Computed values

AlNi9Ge2 (space group P4/mmm) by r²SCAN -> density of states within about 0.4 eV of the Fermi level 0.599 states/eV per atom, spin polarisation near the Fermi level -32.15 %, largest spin moment on one atom 0.345 μB